First-principles data

Calculations on selenium on the phosphorus site in SrYPt₂P₂ in P-3m1, trigonal (1 out of 8) with HSE06 yield a DOS within ~0.4 eV of E_F of 0.178 states/eV per atom.
Calculations on a neutral carbon vacancy (next to 6 Ta) in HfTa₃C₂As₂ in P3m1, trigonal (32-site supercell) with r2SCAN+SOC yield a DOS within ~0.4 eV of E_F of 0.290 states/eV per atom.
With PBEsol, we obtain for a neutral sulfur vacancy in La₈AsSe₄S₃ in R-3m, rhombohedral (32-site supercell) a DOS within ~0.4 eV of E_F of 0.584 states/eV per atom.
With vdW-DF-C09, we obtain for Hf₂TaS₅Te in P1, triclinic a DOS within ~0.4 eV of E_F of 0.351 states/eV per atom.
With PBEsol, we obtain for silver on the nickel site (site 4 of 4) in MnFe₂Ni₉ in Cmmm, orthorhombic (Ag doping level: 11.1%) a DOS within ~0.4 eV of E_F of 0.814 states/eV per atom, a spin polarisation near the Fermi level of -43.01 %, a net magnetic moment of the simulation cell (spin only) of 13.89 μB and a largest single-site spin moment (m_max) of 3.403 μB.
With r²SCAN, we obtain for Pb substituting for Al (14-fold site) in LuMn4Al8 in C2/m (1 in 16) a DOS within ~0.4 eV of E_F of 0.570 states/eV per atom.
Calculations on Ba₃SrAg in Pm-3m, cubic with WC yield a DOS within ~0.4 eV of E_F of 0.811 states/eV per atom, a G_H of 7.50 GPa, a Young's modulus (Voigt–Reuss–Hill average) of 20.18 GPa and an elastic stiffness c44 of 5.81 GPa.
With r²SCAN, we obtain for cobalt on the zirconium site in Zr₃O in P6₃22, hexagonal (1 out of 18) a DOS within ~0.4 eV of E_F of 0.640 states/eV per atom, a spin polarisation near the Fermi level of 0.18 %, a net magnetic moment of the simulation cell (spin only) of 1.278 μB and a largest single-site spin moment (m_max) of 1.739 μB.
Calculations on mercury on the indium site in MgHf₄InC₂ in P-6m2, hexagonal (1 out of 4) with optB88-vdW yield a DOS within ~0.4 eV of E_F of 0.499 states/eV per atom.
Calculations on a neutral palladium vacancy in Mn₂Pt₉Pd in P4/mmm, tetragonal (48-site supercell) with PBEsol yield a DOS within ~0.4 eV of E_F of 1.047 states/eV per atom, a spin polarisation near the Fermi level of 19.46 % and a largest single-site spin moment (m_max) of 3.795 μB.
Calculations on HfTa2WC4 in R3m with TPSS yield a DOS within ~0.4 eV of E_F of 0.305 states/eV per atom.
With vdW-DF3-opt2, we obtain for a neutral iridium vacancy in TaRu₃IrCo₃ in P-4m2, tetragonal (32-site supercell) a DOS within ~0.4 eV of E_F of 1.288 states/eV per atom.
Calculations on lutetium on the iridium site in A15 Nb₃Ir (Lu doping level: 6.25%) with MS0 yield a DOS within ~0.4 eV of E_F of 0.697 states/eV per atom.
Calculations on mercury on the gallium site in Ti₄GaSiC₂ in P-6m2, hexagonal (1 out of 4) with PBEsol yield a DOS within ~0.4 eV of E_F of 0.388 states/eV per atom.
With HSE06, we obtain for Zn substituting for Ga in Ir7Ga in Fm-3m (1 in 4) a DOS within ~0.4 eV of E_F of 0.518 states/eV per atom.
With r2SCAN+SOC, we obtain for BaPd₂PSb in I4/mmm, tetragonal a DOS within ~0.4 eV of E_F of 0.413 states/eV per atom.
Calculations on orthorhombic ruthenium diboride with AM05 yield a DOS within ~0.4 eV of E_F of 0.256 states/eV per atom.
Calculations on Pd₂CuAl₄ in P4/mmm, tetragonal with LDA yield a DOS within ~0.4 eV of E_F of 0.301 states/eV per atom.
Calculations on RhCo₄ in P-6m2, hexagonal with HSE12s yield a DOS within ~0.4 eV of E_F of 0.390 states/eV per atom, a spin polarisation near the Fermi level of -29.50 % and a largest single-site spin moment (m_max) of 2.452 μB.
With r2SCAN+SOC, we obtain for Ag₃Cu₂ in P4mm, tetragonal a DOS within ~0.4 eV of E_F of 0.272 states/eV per atom.
Calculations on copper on the aluminum site (11-fold site) in δ-Pd₂Al₃ (Cu doping level: 11.1%) with r²SCAN yield a DOS within ~0.4 eV of E_F of 0.295 states/eV per atom.
With PBEsol, we obtain for Mg4LaGa3 in P4/mmm a DOS within ~0.4 eV of E_F of 0.353 states/eV per atom.
Calculations on mercury on the indium site in Y₅Ag₂In in I4/mcm, tetragonal (1 out of 4) with vdW-DF-cx yield a DOS within ~0.4 eV of E_F of 1.281 states/eV per atom.
Calculations on a neutral Ge-on-Nb antisite (next to 2 Ge and 12 Nb) in Nb8Ge in Fmmm (36-atom cell) with r2SCAN+SOC yield a DOS within ~0.4 eV of E_F of 0.902 states/eV per atom.